We ran r²SCAN on Li2N2S3O3 in C2 (+1% uniaxial strain along [100]) and found that its E_strained − E_unstrained is 0.193 meV atom⁻¹ and its applied uniaxial stress (σ > 0 for tension) is 0.401 GPa.
We ran PET-MAD-S 1.6 (machine-learned potential) on AlB3N2P2 in Amm2 and found that its shear modulus (VRH average) is 91.37 GPa and its E_Hill is 231.2 GPa.
When Nb2YLaO8 in C2 is calculated with HSEsol, the theoretical VBM–CBM gap is 5.28 eV.
When TiTaNbMo3 in Cmm2 (+0.75% shear strain between [001] and [010]) is calculated with GGA-PBE, the electronic DOS in a window of about ±0.2 eV centered on the Fermi energy is 0.966 states/eV per atom.
We ran GGA-PBEsol on Ti2ZnCdO6 in R3 (+1% biaxial strain in the (0001) plane, other dimensions held) and found that its theoretical lowest direct bandgap is 3.113 eV.
When NbTiO4 in Imm2 is calculated with GGA-PBE, the electronic DOS in a window of about ±0.2 eV centered on the Fermi energy is 0.588 states/eV per atom, the spin polarization near the Fermi level is 54.62 % and the largest local spin magnetic moment μ_spin is 0.365 μB.
When Al2YLaO6 in R32 is calculated with r²SCAN, the volume per atom is 10.5 A^3/atom.
When Au2LaSi2 in I4/mmm is calculated with PET-MAD-S 1.6 (machine-learned potential), the minimum optical phonon frequency ω_min at the Γ point (imaginary modes negative) is 49.48 1/cm.
We ran r²SCAN on PbAl2SrO6 in I-42m (remark: doubtful: the gap is so narrow that the bands may be inverted) and found that its harmonic mean of the directional hole effective masses is 1.445 mₑ.
When TiO2 (anatase, I41/amd) at ambient pressure is measured, the static permittivity is 31 (average over directions). We ran GGA-PBEsol on anatase TiO2 in I41/amd (at 2 GPa) and found that its static dielectric constant ε0 is 46.3.
We ran GGA-PBEsol on NbCo2Pt in P4/mmm and found that its elastic stiffness c12 is 199.3 GPa, its elastic stiffness c13 is 190.7 GPa, its elastic stiffness c33 is 383.9 GPa, its elastic stiffness c44 is 183.3 GPa, its largest local spin magnetic moment μ_spin is 0.450 μB and its Poisson's ratio (Voigt–Reuss–Hill average) is 0.266.
In the lab, unstrained Se (hexagonal (hP3), P3121) shows a = 4.366, c = 4.959 Å. In the lab, unstrained Se (hexagonal-rhombohedral, gray, P3121) shows a density of 4.8 g/cm³. We ran PBE+D3(BJ) on trigonal Se in P3221 (+1.2% biaxial strain in the (11-20) plane) and found that its cell length a is 4.084 Å, its lattice constant c is 5.198 Å, its density is 5.303 g/cc, its mean nearest-neighbour distance is 2.446 Å, its shortest Se–neighbor distance in the first coordination shell is 2.444 Å and its longest Se bond length in the first coordination shell is 2.450 Å.
When Ta2WNbGe8 in Pmmm is calculated with AM05, the volume per atom is 15.7 A^3/atom.
When Mg4PCl5 in P-62m is calculated with GGA-PBE, the B0 is 33 GPa.
We ran GGA-PBEsol on ZrHfCo4Si4 in C2/m (-1% uniaxial strain along [100]) and found that its cell length a is 10.17 Å, its b is 3.716 Å, its lattice constant c is 7.417 Å, its density is 7.840 g/cc, its mean nearest-neighbour distance is 2.345 Å and its shortest Co–neighbor distance in the first coordination shell is 2.216 Å.
When PbSi4C2Ge3 in R3m (+2.4% biaxial strain in the (0001) plane, other dimensions held) is calculated with rev-vdW-DF2, the mean nearest-neighbour distance is 2.184 Å, the shortest Pb–neighbor distance in the first coordination shell is 2.549 Å and the longest Pb bond length in the first coordination shell is 2.549 Å.